Computed values

Calculations on the gas-phase oxidative addition Ru(dmbd)(CO)2 + H2S → RuH(dmbd)(SH)(CO)2 (dmbd: 2,3-dimethylbutadiene) with r²SCAN-D4//ωB97X-D3(BJ) (remark: the same calculation in ωB97M-V missed its lab check on activation energies) yield an enthalpy of activation at 298 K (singlet pathway, from separated reactants) of -41.6 kJ/mol. Calculations on the reaction of adsorbed cyclo[CH2CH2CHCHCH2CHCHCH] with adsorbed O to adsorbed cyclo[CCHCH2CH2CHCHCH2CH] and OH on Pt(111) with harmonic transition-state theory on RPBE//rev-vdW-DF2 yield a log10 of the forward rate constant in s⁻¹ at 200 °C, per site at unit coverages of -2.7, a log10 of the forward rate constant in s⁻¹ at 300 °C, per site at unit coverages of 0.1, a log10 of the forward rate constant in s⁻¹ at 400 °C, per site at unit coverages of 2.1 and a log10 of the backward rate constant in site⁻¹ s⁻¹ at 300 °C and unit coverages of -0.1. With HSE06 on r²SCAN geometries, we obtain for a Ga atom (bonded to 4 O; 2.99 Å from the defect) at an O vacancy with two H 3.9 and 4.1 Å away (charge 0; as two H on metals; the missing O was bonded to 3 Ga; the metals nearest to the vacant site are Ga at 2.1 Å, Ga at 2.1 Å, Ga at 2.8 Å, Ga at 2.9 Å and Ga at 2.9 Å) in amorphous In-Ga oxide (In:Ga = 1:5) (remark: such values missed their lab check; a learned potential made the glass; includes a lasting rearrangement of the glass) a quadrupole interaction constant C_Q of the ⁷¹Ga nucleus of 22.3 MHz. With r²SCAN ΔSCF on r²SCAN+rVV10 geometries, we obtain for a Cl atom (bonded to In, and to Hf of the surface; one of 2 alike) of intact adsorbed InCl3 on monoclinic HfO2(-111) hydroxylated to 2.3 bridged and 2.3 terminal OH groups/nm² (surface concentration Γ = 0.76 nm⁻²) (remark: its lab check passed, but had no case like this) a Cl 2p3/2 core-level binding energy (CLBE, from the surface's pre-adsorption vacuum level, aligned to one measured peak) of 203.75 eV. Calculations on the band of the symmetric Mo-F stretch of F bonded to three Mo (2 modes per cell) at the reacting site before the step WF4* → WF3* + F* (earlier: WF6 dissociates at its bond to F, then the fragment gives F to the face) on bare (110)-oriented Mo (cell area 1.1 nm²) with DFT (PBEsol) (remark: not checked against measurements) yield an IIR per cell (E ⊥ surface) of 4.5 km/mol. Calculations on NiSi2(s) formation via Ni(PF3)4(g) + 2 SiH2Cl2(g) → NiSi2(s) + 4 PF3(g) + 4 HCl(g) with optB88-vdW//rev-vdW-DF2 (remark: this method missed its lab check, putting depositions too far uphill) yield a reaction Gibbs energy at 200 °C with all gaseous species at partial pressures of 1 bar of 0.34 eV and a reaction Gibbs energy at 300 °C with all gaseous species at partial pressures of 1 bar of -0.37 eV. Calculations on amorphous indium gallium oxide (In:Ga = 1:1 in atomic ratio) with interstitial oxygen (site hosting a peroxo group at defect charge 0, one O neighboring Ga at 1.90 Å and In at 2.18 and 2.53 Å, its partner In at 2.13 and 2.43 Å, Fermi level at the bottom of the conduction band, with respect to 1/2 O2) with hybrid DFT (HSE06) (remark: a learned potential made the glass; not checked against measurements, and a related check on crystals missed; one site in one model) yield an energy of formation for charge state -2 of -1.13 eV. With DFT (r2SCAN), we obtain for ZB AlN containing 25% magnesium and 25% hafnium (cation basis) (unstressed, disorder represented by a single Al24Mg12Hf12N48 quasirandom cell) (remark: not checked against measurements) an energy difference from the wurtzite phase, E − E_wurtzite of 168.6 meV per formula unit. With hybrid DFT (HSE06), we obtain for interstitial H (charge 0; as H on metal; nearest metals Ga at 1.9 Å, Zn at 2.6 Å, Ga at 2.7 Å, Ga at 2.8 Å and In at 2.9 Å) in amorphous In-Ga-Zn oxide (In:Ga:Zn = 2:1:1) (remark: not checked against measurements; a learned potential made the glass) an energy relative to the mean of the two neighbouring charge states, positive if this form is never stable, counting only the hydride at -1 of 2.09 eV. With HISS, we obtain for a complex of a silicon substitutional and a hydrogen interstitial defect in germanium (net spin moment: 0 μB for charge +1, 1 μB for charge 0) (remark: one charge is never the lowest (negative U); this method missed its lab check) a (+/0) charge transition level above the VBM of 0.86 eV and a (+/0) charge transition level below the CBM of 0.20 eV. Calculations on a cadmium substitutional in cubic diamond (carbon) (net spin moment: 1 μB for charge -1, 0 μB for charge -2) with HISS (remark: such values missed their lab check) yield a lattice relaxation energy in charge state -1, starting from the relaxed structure of charge state -2 of 0.12 eV, a Huang–Rhys factor in charge state -1, starting from the geometry of charge state -2 of 1.9, an effective phonon energy ħΩ in charge state -1, along the -1/-2 configuration coordinate of 60 meV, a lattice relaxation energy in charge state -2, starting from the relaxed structure of charge state -1 of 0.12 eV, a Huang–Rhys factor in charge state -2, starting from the geometry of charge state -1 of 1.9 and an effective phonon energy ħΩ in charge state -2, along the -1/-2 configuration coordinate of 61 meV. With rev-vdW-DF2//r²SCAN+rVV10, we obtain for the ligand transfer F* + Si(CH3)3(NMe2) → NMe2* + SiF(CH3)3, which hands NMe2 to the added Al atom (originally bonded to 5 F) on α-AlF3(01-12) with one extra AlF3 formula unit (1.92 nm² surface cell) (remark: r2SCAN+rVV10 missed its lab check on barriers; the product has a lower form) an overall activation energy with desorption included, taken as the largest climb from any state to a later one of 2.18 eV. Calculations on an ordered monolayer of the amine C8H19N (R-NH2 → RNH2*, R = octyl) on Ir(111) (clean surface) (5.24 molecules per square nanometre, with 1 in the computational cell) with optB88-vdW on rev-vdW-DF2 geometries (remark: this kind of calculation missed its lab check; such changes were mostly too negative; noisy by about 0.05 eV) yield a work function difference (coated minus uncoated) of -3.65 eV. With HISS, we obtain for C substituting for Si near the interface of nitrided SiO2 with 4H-SiC(11-20) (4-fold C-coordinated site in 4H-SiC, 3.7 Å away from interface 1) (remark: one site in one model; the same calculation in HSE06 missed its lab check) an effective correlation energy U (negative for negative-U behavior), charge state 0 of 2.98 eV and an effective correlation energy U (negative for negative-U behavior), charge state -1 of 0.45 eV. With DFT (r2SCAN), we obtain for substitutional Cr on the Si site at the C-core 90° Shockley partial in cubic silicon carbide (F-43m, no. 216) (Burgers vector 1/6⟨112⟩, line along ⟨110⟩, glide plane (111), core structure: glide set, with the double-period reconstruction, one defect per 12.3 Å of line) (remark: not checked against measurements) a charge transition level ε(0/-1) at the dislocation core, relative to the bulk VBM of 1.61 eV and a Fermi level above the bulk VBM at which the defect in the bulk changes between charge states +1 and 0 of 0.07 eV. With LAK on r²SCAN geometries, we obtain for an O atom (neighbours Ga at 1.80 Å (which has 4 O), Ga at 1.85 Å (3 O), Zn at 1.92 Å (4 O); 2.8 Å from the defect) at an O vacancy holding one H (charge -1; as H on metal; the missing O was bonded to 3 Ga; nearest metals Ga at 1.6 Å, Ga at 1.7 Å, Ga at 2.2 Å, Zn at 3.3 Å and Ga at 3.5 Å) in amorphous oxide of Ga and Zn in the atomic ratio 2:1 (remark: such values missed their lab check; a learned potential made the glass; metals trap two of the electrons) a ¹⁷O QCC (C_Q) of 3.70 MHz and a η (EFG) of 0.40. Calculations on Hf(N(CH3)2)(NH2)Cp adsorbed on Hf/N-terminated HfN(100) with RPBE//rev-vdW-DF2 (remark: the same calculation in rev-vdW-DF2 missed its lab check) yield a formation energy taking Hf(s), CH4(g), NH3(g) and H2(g) as the reference states of 6.18 eV. Calculations on an adatom of B on free-standing monolayer 2H-MoTe2 with rev-vdW-DF2 (remark: the same atoms are lower as another defect; such values missed their lab check) yield a (+/0) charge transition level above the VBM of 0.61 eV, a (+/0) charge transition level below the CBM of 0.50 eV, an ε(+1/0) vs. vacuum of -4.47 eV, a (0/−) charge transition level above the VBM of 1.27 eV, a (0/−) charge transition level below the CBM of -0.16 eV and an ε(0/-1) vs. vacuum of -3.81 eV. Calculations on an O atom (bonded to 3 Al at 1.76 to 2.09 Å; 2.2 Å from the defect's centre; 3.4 Å into the amorphous Al2O3 from the interface) at an O vacancy (charge 0; 1.2 Å into the amorphous Al2O3 from the interface) in a stack of a-Al2O3-coated a-InGa3Zn2O8 with hybrid DFT (HSE06) (remark: one small model of the interface; includes a wider rearrangement of the stack; atoms move off their sites) yield an IAO atomic charge of oxygen in the electronic ground state of -0.90 e. With transition-state theory on r²SCAN+rVV10, we obtain for the reaction PH3(g) → PH2* + H* (dissociative adsorption; PH2 goes to the Ga atom and H to the As atom) at two bonded surface atoms (bare Ga and bare As) on bare A face of GaAs(111) reconstructed with 2×2 periodicity (1.66 nm² surface cell) (remark: this method missed its lab check on barriers) a log10 of the reaction rate per free site in s⁻¹ from the gas at 1 Torr and 400 °C of -2.6, a log10 of the reaction rate per free site in s⁻¹ from the gas at 1 Torr and 550 °C of -1.6, a log10 of the reaction rate per free site in s⁻¹ from the gas at 1 Torr and 700 °C of -0.9, a base-10 logarithm of the rate constant (s⁻¹) at 400 °C, with the adsorbed state as the initial state of 3.6, a base-10 logarithm of the rate constant (s⁻¹) at 550 °C, with the adsorbed state as the initial state of 5.2 and a base-10 logarithm of the rate constant (s⁻¹) at 700 °C, with the adsorbed state as the initial state of 6.3. Calculations on the dissociation of adsorbed AlH(CH3)2 into adsorbed Al(CH3)2 and H on the Cl-covered, Al-terminated RuAl(100) surface (5.6 Cl nm⁻²) (surface cell area 1.07 nm²) with RPBE//rev-vdW-DF2 (remark: this method puts whole depositions too far uphill; the search may have missed a lower arrangement of the layer) yield a surface reaction energy ΔE, each adsorbate in its own cell of -0.13 eV. Calculations on the reaction ZrCl4* + SiCl3* → ZrCl3* + SiCl4* on Si-terminated ZrSi2(021) (axes c < a < b) with harmonic transition-state theory on r²SCAN+rVV10//rev-vdW-DF2 (remark: the same calculation in rev-vdW-DF2 missed its lab check on barriers; close to its periodic image, so may depend on the cell's size; a lower path, on which other bonds change too, may exist; further bonds break past the saddle) yield a log10 of the forward rate constant in s⁻¹ at 200 °C, per site at unit coverages of -4.4, a log10 of the forward rate constant in s⁻¹ at 300 °C, per site at unit coverages of -1.4, a log10 of the forward rate constant in s⁻¹ at 400 °C, per site at unit coverages of 0.7 and a log10 of the backward rate constant in site⁻¹ s⁻¹ at 300 °C and unit coverages of 6.4. With DFT (r2SCAN), we obtain for an H atom (neighbours In at 1.81 Å (which has 4 O), In at 2.02 Å (3 O); nearest O at 2.45 and 2.69 Å) at an O vacancy with one H 2.7 Å away (charge 0; as H on metal; the missing O was bonded to 3 In; the metals nearest to the vacant site are In at 1.7 Å, Zn at 2.4 Å, In at 2.5 Å, Zn at 2.5 Å and Zn at 3.2 Å) in amorphous oxide of In and Zn in the atomic ratio 2:1 (remark: a learned potential made the glass; the structure isn't a minimum in HSE06; it may ionize in a larger cell; this form is never the stable one in HSE06) a s-orbital spin population in the atom's PAW sphere of 0.048 electrons. Calculations on gaseous BaMe2 (name: dimethylbarium) with G0W0@ωB97X-D3(BJ)//ωB97X-D3(BJ) yield a negative of the energy of occupied level 1 relative to vacuum, counted from the highest, degenerate levels grouped of 6.7 eV. Calculations on a Cl atom (bonded to 2 In of the surface) of reacted SiCl4 (split into Cl3Si (on O) and Cl (on In)) on In2O3(111) (bixbyite, clean surface) (surface concentration Γ = 0.56 nm⁻²) with r²SCAN+rVV10 (remark: other products may be lower) yield a closest Cl–In contact distance to the surface of 2.67 Å, a Cl-In bond length to surface (max) of 2.70 Å and a vertical offset Δz from the highest non-H atom of the pre-adsorption surface of 0.9 Å. With DFT (r2SCAN), we obtain for W segregated to the coincidence interface between Cu(111) and Ti(0001) (A = 0.66 nm² per solute, coincidence lattice of 4:3 surface meshes, azimuthal rotation 30°, Ti strained by -0.6% and -0.6%) (remark: this method missed its lab check; an idealized interface, with no sites tried inside the Ti; the conductor would break within itself first) a change in Griffith work of interfacial separation per solute atom (Rice-Wang, negative if embrittling), solute on the titanium fracture surface of 1.38 eV and a ΔW_sep (solute on the Ti fracture surface) of 0.33 J/m2. Calculations on the band of the N-H stretch of weakly hydrogen-bonded NH bonded to Hf and two Si (one mode per cell) at the reacting site after the step N-H* + Hf(NMe2)4 → N-Hf(NMe2)3* + HNMe2 on a-Si3N4 surface model with NH2 and NH terminations (areal densities of 4.3 and 4.3 nm⁻², respectively) (cell area 1.2 nm²) with r²SCAN+rVV10 (remark: not checked against measurements; one small patch, and a learned potential made the glass; the product may have lower forms) yield an IIR per cell (E ⊥ surface) of 1.1 km/mol. With r²SCAN molecular dynamics, we obtain for one impact of a neutral 25 eV Ar atom on rearranged amorphous Al2O3 with F (along the normal, straight-in line passing 1.32 Å from F (z = +0.7 Å) and 1.45 Å from Al (z = −0.5 Å), z from the top, slab at 0 K) (remark: one trajectory, not a mean; a learned potential made the glass) a kinetic energy of the remaining atoms at the end of the simulation (227 fs) of 7.41 eV, an increase in potential energy at the end of the 227 fs run of 7.80 eV and an E_diss (damping into the surrounding solid, end of the 227 fs run) of 6.07 eV. Calculations on the reaction La-O + HBr → La-Br + H-O of one molecule with one La-O bond in amorphous phase of LaAlO3 (single representative site, r(La–O) = 2.43 Å, 8 O on the attacked La, 4 La on the leaving O, angles to the bond 103°/105°/110°) with PBE0-D3(BJ) on r²SCAN+rVV10 geometries (remark: the same calculation in r2SCAN+rVV10 missed its lab check on reaction energies; a learned potential made the glass; other bonds change too; the search is unsure in glasses with a metal; the molecule falls apart with no barrier; the attacked bond doesn't fully break; includes a lasting rearrangement of the glass) yield an E(product) − E(empty glass) − E(free molecule) of 0.05 eV. With hybrid DFT (HSE06), we obtain for O-site vacancy in 5:1 In:Y amorphous oxide (cation atomic ratio) (average over sites) (remark: a learned potential made the glass; not checked against measurements) an Ea,min (single vacancy hop, q = +2) of 0.66 eV. With RPBE on rescaled r²SCAN geometries, we obtain for a freestanding 1.25-nm-thick (110)-oriented thin film of cubic osmium monosilicide (Pm-3m, no. 221) (6-atomic-layer-thick film) (remark: not checked against measurements) an energy ΔE above the bulk crystalline phase (T = 0 K) of 0.207 eV atom⁻¹ and a (E − E_bulk)/A at 0 K (A the nominal surface area) of 1.59 J/m2. Calculations on an ordered monolayer of the sulfonic acid C12H26O3S (R-SO3H → RSO3* + H*, R = dodecyl, H* on a surface anion) on rutile GeO2, clean (110) surface (3.74 molecules per square nanometre, with 2 in the computational cell) with rev-vdW-DF2 (remark: this kind of calculation missed its lab check; sensitive to the slab's thickness) yield a film thickness from the topmost atom of the uncoated substrate to the topmost atom of the monolayer, ignoring hydrogen of 11.9 Å.